First-principles data

LDA gives a neutral scandium monovacancy (V_Sc) (site 1 of 2) in monoclinic yttrium scandium indium nitride (Y2ScInN4) in C2/m (32 atoms per supercell, pure elements as reference) (remark: doubtful: it includes the strain energy of another functional's geometry) a formation energy E_f of 9.46 eV. PBEsol gives a neutral Pt-on-Ga antisite in MnIrPtGa in I-4m2 (32-atom cell, from the pure elements) a formation energy E_f of 0.95 eV. vdW-DF-C09 predicts that neutral antisite sulfur on the selenium sublattice (S_Se) (site 3 of 4) in a sheet of Sn3GeS4Se4 (36 atoms per supercell, pure elements as reference) (remark: doubtful: it includes the strain energy of another functional's geometry) has a formation energy E_f of -0.32 eV. LDA gives a neutral zirconium self-interstitial (Zr_i) in face-centered cubic zirconium (27 atoms per supercell, pure elements as reference) (remark: doubtful: it includes the strain energy of another functional's geometry) a formation energy E_f of 2.75 eV. SevenNet-0 (machine-learned potential) predicts that neutral antisite tin on the aluminum sublattice (Sn_Al) (4-fold site) in hexagonal intermetallic Ba3Sr2Al5Sn in P-6m2 (33 atoms per supercell, pure elements as reference) has a formation energy E_f of -0.50 eV. PBEsol predicts that a neutral S vacancy (site 2 of 4) in TaW2S4Se2 in Cm (27-atom cell, from the pure elements) (remark: doubtful: it includes the strain energy of another functional's geometry) has a formation energy E_f of 3.35 eV. PBEsol gives neutral antisite gold on the nickel sublattice (Au_Ni) in tetragonal intermetallic Ni2AuGa in P4/mmm (32 atoms per supercell, pure elements as reference) a formation energy E_f of 0.52 eV. PBEsol predicts that a neutral germanium monovacancy (V_Ge) (8-fold site) in ZrSi2-type hafnium digermanide (in the hafnium-rich limit, using a cell of 30 atoms) has a formation energy E_f of 0.22 eV. LAK predicts that a neutral H interstitial in MgCd5S2Te4 in P1 (24-atom cell, from the pure elements) (remark: doubtful: it includes the strain energy of another functional's geometry) has a formation energy E_f of 2.01 eV. HSE06 gives a neutral barium self-interstitial (Ba_i) in tetragonal barium arsenide (Ba4As) in I4/m (in the barium-rich limit, using a cell of 25 atoms) (remark: doubtful: it includes the strain energy of another functional's geometry) a formation energy E_f of 2.19 eV. r2SCAN gives a neutral Al-on-Zn antisite in Ca5Zn2Al in Fmmm (32-atom cell, from the pure elements) a formation energy E_f of 0.14 eV. HSE06 predicts that neutral oxygen at an interstitial site (O_i) in tetragonal magnesium yttrium palladium phosphide (MgYPd5P2) in P4/mmm (36 atoms per supercell, pure elements as reference) (remark: doubtful: it includes the strain energy of another functional's geometry) has a formation energy E_f of -0.17 eV.